First-principles data

MS2 run on SrSiAs2 (I-42d) finished: calculated energy band gap = 1.20 eV
HSE06 run on CaGa2Al (Pnma) finished: calculated energy band gap = 0.00 eV
OFR2 run on Hf3In5 (Cmmm) finished: calculated energy band gap = 0.00 eV
HSE06 run on Ba2Pb6Se5S3 (I4/mmm) finished: calculated energy band gap = 1.41 eV
HSE06 run on BaPdCuSb2 (P4/nmm), (100) surface, 9.3 Å film finished: calculated energy band gap = 0.00 eV
HSE06+D3(BJ) run on IrSnSe4 (C2/m), sheet, 4 layers finished: calculated energy band gap = 0.00 eV
r2SCAN run on Ta5Pd (Cmmm), (100) surface, 4.6 Å film finished: calculated energy band gap = 0.00 eV
r²SCAN+rVV10 run on AuNi3Sn3 (010) surface (Cm), 4.0 Å thick finished: calculated energy band gap = 0.00 eV
HSE06 run on Ge5Si4C (11-20) surface (R3m), 7.6 Å thick finished: calculated energy band gap = 0.29 eV
HSE06 run on Fe3CoNi, (11-20) film, about 7 Å thick, with Mn for the outermost Fe finished: calculated energy band gap = 0.00 eV
HSE06 run on W3Al8 (100) surface (C2/m), 13.4 Å thick finished: calculated energy band gap = 0.00 eV
r²SCAN+rVV10 run on Cs2WO2F4 (010) surface (C2/m), 9.2 Å thick finished: calculated energy band gap = 2.77 eV
optB88-vdW run on IrPdGe2 (Pmn2_1) finished: calculated energy band gap = 0.00 eV
HSE03 run on YTi6Sn4 (10-11) surface (R-3m), 14.5 Å thick finished: calculated energy band gap = 0.00 eV
HSE06 run on Al2B2P3As (11-20) surface (P3m1), 8.8 Å thick finished: calculated energy band gap = 1.55 eV
vdW-DF-C09 run on HgTl4S2 (100) surface (P-1), 3.9 Å thick finished: calculated energy band gap = 1.13 eV